- self-trapped-hole peroxide state (q = +2) in amorphous InGaZnO4 quenched at 3 K/ps, in a few-Å radius around an O site at the VB edge (original nearest neighbors Ga 1.82 Å, Zn 1.89 Å, Zn 1.90 Å), E_F at the CB edge, perfect film as reference: HSE06 (remark: a learned potential made the glass; not checked against measurements, and a related check on crystals missed; one site in one model) formation energy (charge +2) 3.45 eV
- Al(EtCp)Cl adsorbed on Al/Ni-terminated NiAl(110): r2SCAN+rVV10//rev-vdW-DF2 (remark: the same calculation in rev-vdW-DF2 missed its lab check) formation energy (against Al(s), CH4(g), HCl(g) and H2(g)) 4.93 eV
- c-CCH2CH2CH(O)CHCH2CH2CH/Ru(0001): optB88-vdW//rev-vdW-DF2 (remark: the same calculation in rev-vdW-DF2 missed its lab check) formation energy (against H2O(g), CH4(g) and H2(g)) 6.49 eV
- atomic Cu adsorbed on Al-terminated θ-CuAl2(001) precovered with 3.4 CH3CH(CH2)CH3 per nm², 1.46 nm² cell: r2SCAN+rVV10//rev-vdW-DF2 (remark: the same calculation in rev-vdW-DF2 missed its lab check on clean surfaces; the surface itself rearranges) formation energy (against Cu(s)) -0.17 eV, change in adsorption energy from the clean surface (positive if weaker) -0.57 eV
- one F atom replacing one O atom in amorphous In-Ga oxide (In:Ga atomic ratio 3:1), relative to half a molecule each of F2 and O2, electron chemical potential at the CBM, O site with original nearest neighbours Ga at 1.81, 1.99 Å and In at 2.10 Å: HSE06 (relaxed in HSE06) (remark: a learned potential made the glass; not checked against measurements; one site in one model; includes a lasting rearrangement of the glass) formation energy (charge -1) 0.82 eV
- interstitial O in amorphous In-Ga oxide (In:Ga = 2:1), at a site where it rests at charge 0 as a peroxide ion, with O bonded to Ga at 2.07 Å, In at 2.31 Å, In at 2.55 Å, and O bonded to In at 2.14 Å, In at 2.19 Å, Fermi level at the conduction band minimum, against ½O2: DD-PBE0 (remark: a learned potential made the glass; not checked against measurements, and a related check on crystals missed; a single hole may be bound too weakly; one site in one model) formation energy (charge -1) 0.46 eV
- adsorbed MoO(HCl)(NH2) on β-phase Mo2N(001) with a mixed Mo–N termination: optB88-vdW//rev-vdW-DF2 (remark: the same calculation in rev-vdW-DF2 missed its lab check; some starts fell apart, so it may be short-lived) formation energy (against Mo(s), HCl(g), NH3(g), H2O(g) and H2(g)) -1.68 eV
- a Si vacancy near the interface of SiO2 on 4H-SiC(11-20), 0.7 Å into the 4H-SiC from interface 2, at a site bonded to 3 C + 1 O, Fermi level at the VBM of 4H-SiC, against Si: r2SCAN (remark: one site in one model; the defect moves or rebonds away from this site; includes a wider rearrangement of the stack; not converged with the cell's size; not checked against measurements) formation energy (charge +2) 1.26 eV
- MoN(CO)2 adsorbed on the Mo (110) facet: rev-vdW-DF2 (remark: this method missed its lab check) formation energy (against Mo(s), CH4(g), H2O(g), NH3(g) and H2(g)) 0.81 eV
- fluorine interstitial (F_i) in amorphous In-Zn oxide with In:Zn = 1:5, fluoride site in the -1 state, F bound to 3 Zn (2.07, 2.10, 2.31 Å), E_F at the CB edge, vs. ½F2: DD-PBE0 (remark: a learned potential made the glass; not checked against measurements; one site in one model) formation energy (charge -1) -2.83 eV
- N/γ-TiAl(110) (Al termination): rev-vdW-DF2 (remark: this method missed its lab check) formation energy (against NH3(g) and H2(g)) -1.25 eV
- SiCl3 on the Si-terminated tetragonal MoSi2(112) surface at an initial N coverage of 7.3 atoms/nm², surface cell area 1.24 nm²: r2SCAN+rVV10//rev-vdW-DF2 (remark: the same calculation in rev-vdW-DF2 missed its lab check on clean surfaces; the surface itself rearranges; the layer rearranges into a lower form than its reference; may include a further rebuilding of the surface) formation energy (against HCl(g), SiH4(g) and H2(g)) -3.14 eV
- SiF2I adsorbed on Si-terminated TaSi2(10-12): RPBE//rev-vdW-DF2 (remark: the same calculation in rev-vdW-DF2 missed its lab check) formation energy (against HF(g), SiH4(g), HI(g) and H2(g)) -3.06 eV
- CCCCC adspecies on the Si-terminated (011) surface of IrSi (cell axes b < a < c): r2SCAN+rVV10//rev-vdW-DF2 (remark: the same calculation in rev-vdW-DF2 missed its lab check) formation energy (against CH4(g) and H2(g)) 10.96 eV
- HCO adsorbed on the Rh (211) facet: RPBE//rev-vdW-DF2 (remark: the same calculation in rev-vdW-DF2 missed its lab check) formation energy (against CH4(g), H2O(g) and H2(g)) 1.90 eV
- atomic H adsorbed on Ni-terminated δ-Ni2Si(100) (axes b < a < c) precovered with 1.9 (EtCp) per nm², surface cell area 1.57 nm²: rev-vdW-DF2 (remark: this method missed its lab check on clean surfaces) formation energy (against H2(g)) -0.14 eV
- HCO adsorbate on CoSi2(111), Si-terminated: rev-vdW-DF2 (remark: this method missed its lab check) formation energy (against CH4(g), H2O(g) and H2(g)) 1.42 eV
- interstitial O in amorphous In-Ga-Zn oxide (In:Ga:Zn = 3:2:1), at a site where it rests at charge 0 as a peroxide ion, with O bonded to Ga at 1.93 Å, In at 2.28 Å, and O bonded to In at 2.25 Å, Fermi level at the conduction band minimum, against ½O2: HISS (remark: a learned potential made the glass; not checked against measurements, and a related check on crystals missed; one site in one model) formation energy (charge -2) -1.81 eV
- SiClN(CH3)2 adsorbed on the (010) surface of NiSi with mixed Ni/Si termination (lattice parameters b < a < c): RPBE//rev-vdW-DF2 (remark: the same calculation in rev-vdW-DF2 missed its lab check) formation energy (against CH4(g), NH3(g), SiH4(g), HCl(g) and H2(g)) 0.44 eV
- CHCHCCH adsorbed on the Cu (111) facet: RPBE//rev-vdW-DF2 (remark: the same calculation in rev-vdW-DF2 missed its lab check) formation energy (against CH4(g) and H2(g)) 7.64 eV
- CH3C(O)CHC(CH2)O adsorbate on NiSi2(111), Si-terminated: RPBE//rev-vdW-DF2 (remark: the same calculation in rev-vdW-DF2 missed its lab check) formation energy (against CH4(g), H2O(g) and H2(g)) 6.21 eV
- SiH3SiHSiH3/TiSi(210) adsorption system (Si-terminated surface, crystal axes chosen so that b < c < a): RPBE//rev-vdW-DF2 (remark: the same calculation in rev-vdW-DF2 missed its lab check) formation energy (against SiH4(g) and H2(g)) -0.72 eV
- substitutional F at the O site in a-InGaZnO with In:Ga:Zn = 1:1:2, O position, pre-defect bond distances (Å): 1.92 (Ga), 1.94 (Zn), 2.03 (Zn), 2.20 (In), E_C − E_F = 0, ref. ½F2 and ½O2: HSE06 (relaxed in HSE06) (remark: a learned potential made the glass; not checked against measurements; one site in one model; the ion has left its site, so it's more like an interstitial near a neutral vacancy; includes a lasting rearrangement of the glass) formation energy (charge -1) 0.74 eV
- CN adsorbed on the Ir (111) facet: optB88-vdW//rev-vdW-DF2 (remark: the same calculation in rev-vdW-DF2 missed its lab check) formation energy (against CH4(g), NH3(g) and H2(g)) 2.34 eV
- amorphous In2O3 containing an O_i defect, at a site where it rests at charge 0 as a peroxide ion, with O bonded to In at 2.13 Å, In at 2.32 Å, and O bonded to In at 2.18 Å, In at 2.20 Å, In at 2.47 Å, Fermi level at the conduction band minimum, against ½O2: r2SCAN (remark: a learned potential made the glass; not checked against measurements, and a related check on crystals missed; one site in one model; the holes would rather be in the valence band) formation energy (charge 0) 0.99 eV
- adsorbed atomic H on the Si termination of C54-TiSi2(111) with Si preadsorbed at 18.4 atoms nm⁻², surface cell area 1.36 nm²: optB88-vdW//rev-vdW-DF2 (remark: the same calculation in rev-vdW-DF2 missed its lab check on clean surfaces; the surface itself rearranges; the layer rearranges into a lower form than its reference; an adsorbed state may be short-lived; the layer is metastable) formation energy (against H2(g)) -1.19 eV, change in adsorption energy from the clean surface (positive if weaker) -0.94 eV
- CCO adsorbed on the Co (0001) facet: r2SCAN+rVV10//rev-vdW-DF2 (remark: the same calculation in rev-vdW-DF2 missed its lab check) formation energy (against CH4(g), H2O(g) and H2(g)) 3.49 eV
- TaHI4 adsorbate on Al3Ta(110), Al-terminated: r2SCAN+rVV10//rev-vdW-DF2 (remark: the same calculation in rev-vdW-DF2 missed its lab check) formation energy (against Ta(s), HI(g) and H2(g)) -6.01 eV
- Sc(cyclo[C(CH2)CHCHCHCH]) adsorbed on Al/Sc-terminated Al3Sc(111): rev-vdW-DF2 (remark: this method missed its lab check) formation energy (against Sc(s), CH4(g) and H2(g)) 4.62 eV
- CH3C(CH)OH on Al/Rh-terminated RhAl(110): rev-vdW-DF2 (remark: this method missed its lab check) formation energy (against CH4(g), H2O(g) and H2(g)) 2.68 eV
- substitutional F at the O site in a-InGaZnO with In:Ga:Zn = 5:1:6, relative to half a molecule each of F2 and O2, electron chemical potential at the CBM, O site with original nearest neighbours Zn at 1.90, 1.93 Å and In at 2.09 Å: HSE06 (remark: a learned potential made the glass; not checked against measurements; one site in one model; includes a lasting rearrangement of the glass) formation energy (charge +1) -1.50 eV
- CH2C adsorbed on Al/Ir-terminated IrAl(110): rev-vdW-DF2 (remark: this method missed its lab check) formation energy (against CH4(g) and H2(g)) 2.31 eV